DFT results

Calculations on Sr2V2O5 (space group Pmmm) with DFT-LDA yield a total magnetic moment per atom of 0.00 μB/atom.

With TM, we obtain for trigonal Co1 Cu1 F6 Rh1 (space group P312) (spins parallel) a total magnetic moment per atom of 0.33 μB/atom.

With rVV10, we obtain for monoclinic F3 Ni1 O1 (space group C2/m) (-1.6% uniaxial strain along [010]) a total magnetic moment per atom of 0.40 μB/atom.

With r2SCAN meta-GGA, we obtain for tetragonal As1 Gd1 Mg1 O1 (space group P4/nmm) a total magnetic moment per atom of 1.75 μB/atom.